Simulation summary

| Crystal | System | Functional | Remark | Result |
|---|---|---|---|---|
| gaseous CoF(CO)3 | name: tricarbonylfluorocobalt | CCSD(T)//ωB97X-D3(BJ) | not checked against measurements; a large triples correction; a ground state's spin is unsure | adiabatic ionisation potential (AIP) 8.33 eV |
| gaseous Co(CO)2(NO)(OH2) | name: aquadicarbonyl(nitrosyl)cobalt | ωB97M-V//ωB97X-D3(BJ) | not checked against measurements; unsure, as CCSD(T) disagrees; spin-contaminated | adiabatic ionisation potential (AIP) 6.70 eV; VDE (fragmented anion, loosely held together) 2.38 eV |
| gaseous Co(EtCp)(OH) | name: (ethylcyclopentadienyl)(hydroxo)cobalt | r²SCAN-D4//ωB97X-D3(BJ) | not checked against measurements; a ground state's spin is unsure | adiabatic ionisation potential (AIP) 6.92 eV |
| gaseous CoCp(CO)(OH2) | name: aqua(carbonyl)(cyclopentadienyl)cobalt | ωB97M-V//ωB97X-D3(BJ) | not checked against measurements; a ground state's spin is unsure | adiabatic ionisation potential (AIP) 6.14 eV |
| gaseous PdMe(PMe3) | name: methyl(trimethylphosphine)palladium | ωB97M-V//ωB97X-D3(BJ) | not checked against measurements | adiabatic ionisation potential (AIP) 5.87 eV |
| gaseous PMe(NEtMe) | name: (ethylmethylamido)(methyl)phosphorus | ωB97M-V//ωB97X-D3(BJ) | not checked against measurements | adiabatic ionisation potential (AIP) 6.05 eV |
| gaseous Se(tBu)2 | name: bis(tert-butyl)selenium | ωB97M-V//ωB97X-D3(BJ) | not checked against measurements | adiabatic ionisation potential (AIP) 7.66 eV |
| gaseous PH2(NiPr2) | name: (diisopropylamino)phosphine | B2GP-PLYP-D3(BJ)//ωB97X-D3(BJ) | not checked against measurements; the ion is at best metastable | adiabatic ionisation potential (AIP) 7.37 eV |
| gaseous SiCl3(NEt2) | name: trichloro(diethylamino)silane | CCSD(T)//ωB97X-D3(BJ) | not checked against measurements | adiabatic ionisation potential (AIP) 8.44 eV; adiabatic EA 0.13 eV; vertical detachment energy of the anion 2.27 eV |
| gaseous WCl5(NHtBu) | name: (tert-butylamido)pentachlorotungsten | r²SCAN-D4//ωB97X-D3(BJ) | not checked against measurements; the ion is at best metastable | adiabatic ionisation potential (AIP) 8.52 eV |
| gaseous SiH(NMe2)3 | name: tris(dimethylamino)silane (3DMAS) | CCSD(T)//ωB97X-D3(BJ) | not checked against measurements | adiabatic ionisation potential (AIP) 7.43 eV |
| gaseous V(OEt)3 | name: triethoxovanadium | ωB97M-V//ωB97X-D3(BJ) | not checked against measurements | adiabatic ionisation potential (AIP) 6.58 eV |
| gaseous ScCl2(thf) | name: dichloro(tetrahydrofuran)scandium | ωB97M-V//ωB97X-D3(BJ) | not checked against measurements | adiabatic ionisation potential (AIP) 5.87 eV |
| gaseous AsCl2(NiPr2) | name: dichloro(diisopropylamino)arsine | r²SCAN-D4//ωB97X-D3(BJ) | not checked against measurements; the ion is at best metastable | adiabatic ionisation potential (AIP) 7.73 eV |
| gaseous Ni(hfac) | name: (hexafluoroacetylacetonato)nickel | ωB97M-V//ωB97X-D3(BJ) | not checked against measurements | adiabatic ionisation potential (AIP) 8.35 eV |
| gaseous Co(NO)(PMe3) | name: nitrosyl(trimethylphosphine)cobalt | ωB97M-V//ωB97X-D3(BJ) | not checked against measurements; spin-contaminated; a ground state's spin is unsure | adiabatic ionisation potential (AIP) 5.84 eV |